- Ta2Si (ditantalum silicide) in I4/mcm, no. 140, (101) slab, d_slab = 5.8 Å: MACE-MPA-0 (machine-learned potential) γ_surf 2.56 J m-2
- Ru3Ga(0001) slab in P63/mmc, no. 194, d_slab = 10.8 Å: DFT (PBEsol) γ_surf 1.92 J m-2